triclinic ordered BeSi0.5Ge0.5P1.5Sb0.5 (P1) by SCAN -> orientationally averaged effective hole mass (harmonic average) 0.233 m0
rhombohedral ordered Ga0.2Al0.8N (R3m) by GAM -> orientationally averaged effective hole mass (harmonic average) 0.728 m0